Calculated properties

Li2RuNbO6 (R3) by r2SCAN meta-GGA => largest hopping integral in the frontier d bands 0.138 eV, spread of the on-site energies of the frontier d orbitals 0.07 eV, bandwidth W of the frontier d states 1.07 eV, electronic dimensionality from the connectivity of the dominant hopping integrals 3